Cs2EuCl5 in Pnma; r²SCAN+rVV10; ΔEf: -2.40 eV per atom
HfCoSi2 in Immm; r2SCAN meta-GGA; ΔEf: -0.66 eV per atom
Y3Ga3Al2 in No. 63; r2SCAN meta-GGA; ΔEf: -0.68 eV per atom
SrHf2S4 in No. 63; r2SCAN meta-GGA; ΔEf: -1.90 eV per atom
SrMnRhP2 in No. 119; r2SCAN meta-GGA; ΔEf: -0.98 eV per atom
MgPt9Ga2 in No. 123; r2SCAN meta-GGA; ΔEf: -0.51 eV per atom
SrCu2Au3 in No. 191; r2SCAN meta-GGA; ΔEf: -0.38 eV per atom
Rb3Ce2PuSe6 in C2/m; r²SCAN+rVV10; ΔEf: -1.95 eV per atom
BaSr5Ca2 in No. 55; r2SCAN meta-GGA; ΔEf: 0.02 eV per atom
Y4Ag2GaAl in No. 166; r2SCAN meta-GGA; ΔEf: -0.46 eV per atom
Y5Ga2Sb in I4/mcm; r2SCAN meta-GGA; ΔEf: -0.77 eV per atom
C4H3Br3N2 in No. 2; r²SCAN+rVV10; ΔEf: 0.07 eV per atom
Hf5AuZn4 in P4/mmm; r2SCAN meta-GGA; ΔEf: -0.26 eV per atom
Ti2Pd4Pt in No. 12; r2SCAN meta-GGA; ΔEf: -0.69 eV per atom
TaRuZn in No. 63; r2SCAN meta-GGA; ΔEf: -0.29 eV per atom
Sc6PtAs2Se3 in No. 12; r2SCAN meta-GGA; ΔEf: -1.65 eV per atom